Computed values

* KNaGdTaO<sub>5</sub> (P4/nmm), (100) surface plane, film 11.3 angstroms in thickness: HSE06 calculated energy band gap 4.01 eV
* CoAgCu<sub>4</sub> (P4mm), (110) surface plane, film 3.7 angstroms in thickness: PBEsol (remark: doubtful) spin polarization near E<sub>F</sub> -49.96 %
* HfZr<sub>2</sub>S<sub>2</sub>Te<sub>3</sub>Se (Cm): HSE12s near-Fermi-level density of states (DOS, window half-width ≈ 0.4 eV) 0.133 states/eV per atom
* K5HBr4 (I4/mmm): r2SCAN mean atomic volume 34.4 Å3/atom
* ordered Mg<sub>0.5</sub>Hg<sub>0.5</sub>S (Pmc2<sub>1</sub>), (110) surface plane, film 10.6 angstroms in thickness: PBEsol conduction band minimum below the vacuum level 4.46 eV
* In<sub>2</sub>B<sub>3</sub>N<sub>5</sub> (Cm): PBE0 calculated widest gap in the density of states around E<sub>F</sub> 2.034 eV, calculated gap between the highest occupied and lowest unoccupied levels 2.034 eV
* Co<sub>2</sub>RhPd<sub>12</sub> (C2/m): r2SCAN+rVV10 spin polarization near E<sub>F</sub> -39.02 %, largest atomic spin magnetic moment 2.298 μ_B
* Sc<sub>2</sub>Co<sub>3</sub>Pt (R-3m), Zn substitutional on Co, 16.7% Zn doping: HSE06 near-Fermi-level density of states (DOS, window half-width ≈ 0.4 eV) 0.421 states/eV per atom, spin polarization near E<sub>F</sub> -3.60 %, net spin magnetization integrated over the cell 6.824 μ_B, largest atomic spin magnetic moment 2.014 μ_B
* In<sub>2</sub>AlNAs<sub>2</sub> (P3m1): r2SCAN unit cell dimension a 3.944 Å, c 9.799 Å, crystal density 5.288 g/cm³, nearest-neighbor distance averaged over all atoms 2.326 Å, separation of the closest pair of atoms 2.160 Å
* Sr<sub>4</sub>CaAl<sub>9</sub> (R-3m), neutral O at an interstitial site, simulation box of 28 atoms: r2SCAN+D3(BJ) near-Fermi-level density of states (DOS, window half-width ≈ 0.4 eV) 0.377 states/eV per atom
* TiAl (Pmma), (010) surface, 5.8 Å film: AM05 work function φ 3.56 eV
* TaNb<sub>3</sub>N<sub>5</sub> (Cm): r2SCAN formation energy per atom -1.29 eV/atom
* ordered Ga<sub>0.25</sub>Al<sub>0.75</sub>P<sub>0.75</sub>As<sub>0.25</sub> (P3m1), (11-20) surface plane, film 9.7 angstroms in thickness: LDA VBM depth below vacuum 5.76 eV
* In3N2As (Cm), neutral As vacancy (site 1 of 2), 36-atom cell: r2SCAN average outward relaxation of the first-neighbor shell around the defect -0.133 Å, maximum displacement of a host atom from its unrelaxed position 0.449 Å
* Nb5In (P4/mmm), (110) surface, 4.8 Å film: r2SCAN+rVV10 work function φ 4.55 eV
* Pd<sub>6</sub>SnSb<sub>2</sub> (P-62m), (10-10) surface plane, film 12.9 angstroms in thickness: WC near-Fermi-level density of states (DOS, window half-width ≈ 0.2 eV) 0.392 states/eV per atom
* Hf<sub>3</sub>Zr<sub>2</sub>C<sub>2</sub>N<sub>3</sub> (C2/m), Ti substitutional on Zr, 1/6 substitution: HSEsol+SOC near-Fermi-level density of states (DOS, window half-width ≈ 0.4 eV) 0.194 states/eV per atom
* La<sub>3</sub>MnGaS<sub>7</sub> (P6<sub>3</sub>): PBEsol (remark: not the ground state) VRH shear modulus G 30.09 GPa, Young's modulus E in the Hill approximation 77.63 GPa, elastic constant C<sub>11</sub> 109.3 GPa, elastic constant C<sub>12</sub> 36.78 GPa, elastic constant C<sub>13</sub> 49.19 GPa, elastic constant C<sub>33</sub> 72.26 GPa
* Hf<sub>4</sub>PdCu (P4/mmm), (110) surface plane, film 4.5 angstroms in thickness: r2SCAN near-Fermi-level density of states (DOS, window half-width ≈ 0.2 eV) 1.165 states/eV per atom
* Na2CaPbCl6 (R3), S substituting for Cl (site 2 of 2), 1 in 18: PBEsol net spin magnetization integrated over the cell 1 μ_B, largest atomic spin magnetic moment 0.449 μ_B
* YPd<sub>3</sub>Au<sub>4</sub> (I4/mmm): r2SCAN near-Fermi-level density of states (DOS, window half-width ≈ 0.2 eV) 0.485 states/eV per atom
* ScTeSe (Cmcm), (010) surface, 7.2 Å film: r2SCAN nearest-neighbor distance averaged over all atoms 2.779 Å, slab thickness d between the centres of the outermost atoms 6.019 Å, separation of the closest pair of atoms 2.736 Å
* LaNi<sub>2</sub>Zn<sub>5</sub> (Immm), (010) surface plane, film 7.2 angstroms in thickness: mBEEF (remark: doubtful: it includes the strain energy of another functional's geometry) surface formation energy 1.16 J m-2
* Ga4AlAs4Sb (R3m), (11-20) surface, 4.1 Å film: HSE06 conduction band minimum below the vacuum level 3.48 eV